First-principles data

compound & symmetry & system & theory & remark & electron affinity χ [eV] & measured \\
\hline
trigonal In$_2$AlAs$_2$Sb & P3m1 & (11$\bar{2}$0) surface plane, film thickness 8.6 Å & DFT (r2SCAN) & - & 3.86 & - \\
orthorhombic TiPtSi & Pnma & (010) surface plane, film thickness 3.8 Å & hybrid DFT (HSE06) & - & 4.33 & - \\
hexagonal SrIn$_2$P$_2$ & P6$_3$/mmc & (11$\bar{2}$0) surface plane, film thickness 4.1 Å & DFT (PBEsol) & - & 3.09 & - \\
As$_2$Se$_3$ (arsenic triselenide) & - & neutral antisite Se on the As sublattice in a sheet, supercell size: 30 atoms & HSE06@PBE & doubtful & 4.25 & - \\
orthorhombic CrSBr (chromium sulfide bromide) & Pmmn & 2D sheet, 2 monolayers & hybrid DFT (HSE06) & - & 5.09 & - \\
chalcopyrite CuGaSe2 & I-42d & (110) surface, 7.9 Å film & DFT (PBEsol) & - & 4.06 & CuGaSe2 (I-42d): electron affinity 4 eV \\
rhombohedral KO$_3$Br & R3m & (11$\bar{2}$0) surface plane, film thickness 8.9 Å & PBE+D4 & - & 2.69 & - \\
monoclinic Sn$_2$STe & Cm & (010) surface plane, film thickness 8.5 Å & optB88-vdW & - & 4.05 & - \\
β-Ga2O3 & C2/m & (110) surface, 6.0 Å film & PBE+D3(BJ) & - & 4.90 & Ga2O3 (C2/m): electron affinity 4 eV (approximate) \\
Sn$_2$GeSe$_6$ & - & 2D sheet & HSEsol & - & 5.24 & - \\
germanium-III & - & (001) surface plane, 5.4 Å layer with hydrogen surface passivation & DFT (r2SCAN) & - & 3.34 & - \\
orthorhombic TiS$_2$ (titanium disulfide) & Pca2$_1$ & (110) surface plane, film thickness 12.7 Å & DFT (PBEsol) & - & 4.99 & - \\